Calculations on the reaction O-H* + Ru(tmm)(CO)3 → O-Ru(CO)3(tmm·H)* (Ru(tmm)(CO)3 = tricarbonyl(trimethylenemethane)ruthenium) at a full inhibitor layer of (tert-butyl)(dimethylamino)dimethylsilane (bound by SiMe2(tBu)(NMe2) + H* → SiC6H15* + C2H7N; 0.7 per nm²) on methylated amorphous SiO2 (a model of SiOCH), with 2.8 Si-CH3 and 1.4 OH per nm² (1.45 nm² cell) with optB88-vdW//r²SCAN+rVV10 (remark: not checked against measurements; one patch of a glass that a learned potential made; the slab may have a lower form) yield a TS energy relative to separated reactants of 0.98 eV, a reaction barrier from the adsorbed state of 1.75 eV, an E<sub>TS</sub>(inhibited) − E<sub>TS</sub>(uninhibited), each at its best site of 0.76 eV and a reaction energy from the separated reactants to the adsorbed products of 0.06 eV.

With r²SCAN+rVV10, we obtain for the reaction Ru(PhEt)(Et-chd) → Ru(Et-chd)* + PhEt* (Ru(PhEt)(Et-chd) = (1-ethyl-1,4-cyclohexadiene)(ethylbenzene)ruthenium) at a full inhibitor layer of butanethiol (bound by BuSH → C4H9S* + ½ H2; 6.1 per nm²), less one molecule per cell, on bare Cu(111) (1.48 nm² cell) (remark: not checked against measurements; a surface atom is drawn up, over an unknown barrier; from a constrained structure, not a true saddle; the inhibitors move aside, over an unknown barrier) a TS energy relative to separated reactants of 3.13 eV, a reaction barrier from the adsorbed state of 3.81 eV and an E<sub>TS</sub>(inhibited) − E<sub>TS</sub>(uninhibited), each at its best site of 3.57 eV.

With optB88-vdW//r²SCAN+rVV10, we obtain for the reaction RuO4 → RuO3* + O* at a full inhibitor layer of methanesulfonic acid (bound by MeSO3H → CH3SO3* + ½ H2; 5.6 per nm²) on bare TiN(100) surface (1.78 nm² supercell) (remark: not checked against measurements; from a constrained structure, not a true saddle; its electronic state is in doubt) a TS energy relative to separated reactants of 3.56 eV and an E<sub>TS</sub>(inhibited) − E<sub>TS</sub>(uninhibited), each at its best site of 9.63 eV.

With ωB97M-V//r²SCAN+rVV10, we obtain for the reaction O-H* + LaCp3 → O-La(C5H5)2* + CpH (LaCp3 = tris(cyclopentadienyl)lanthanum) at a full inhibitor layer of (dimethylamino)trimethylsilane (bound by SiMe3(NMe2) + H* → SiC3H9* + C2H7N; 2.5 per nm²), less one molecule per cell, on a-HfO<sub>2</sub> with a surface OH coverage of 6.7 per nm² (1.19 nm² supercell) (remark: not checked against measurements; one patch of a glass that a learned potential made) a TS energy relative to separated reactants of -0.22 eV, a reaction barrier from the adsorbed state of 1.25 eV, an E<sub>TS</sub>(inhibited) − E<sub>TS</sub>(uninhibited), each at its best site of 0.90 eV, a reaction energy from the separated reactants to the adsorbed products of -0.74 eV and a reaction energy between isolated reactants and isolated products of -1.51 eV.

With rev-vdW-DF2//r²SCAN+rVV10, we obtain for the reaction [C2H5S]* + Ru(tmm)(CO)3 → [C2H5S]Ru(tmm)(CO)2* + CO (Ru(tmm)(CO)3 = tricarbonyl(trimethylenemethane)ruthenium) at a full inhibitor layer of diethyl disulfide (bound by Et2S2 → 2 C2H5S*; 2.5 per nm²) on Ru(0001) (clean surface) (1.57 nm² supercell) (remark: not checked against measurements; from a constrained structure, not a true saddle) a TS energy relative to separated reactants of 3.02 eV and a reaction barrier from the adsorbed state of 3.37 eV.

With r²SCAN+rVV10, we obtain for the reaction [C8H17S]* + MoCl5 → Cl* + [C8H17S]MoCl4* at a full inhibitor layer of 1-octanethiol (bound by OctSH → C8H17S* + ½ H2; 6.1 per nm²), less one molecule per cell, on W(110) (clean surface) (1.48 nm² supercell) (remark: not checked against measurements; the top may be a constrained point on the way into the layer) a TS energy relative to separated reactants of -0.71 eV.